DFT results

The (110) surface of BeOs2Si (space group Fm-3m) (8.1 Å film) was studied in DFT (PBEsol), where its electron work function equals 5.07 eV.
a (100)-oriented ordered Ta₀.₅Nb₀.₅As₀.₅P₀.₅ surface (space group Imm2, no. 44) (6.7 Å thick film) was studied in DFT (PBEsol), where its electron work function equals 4.81 eV.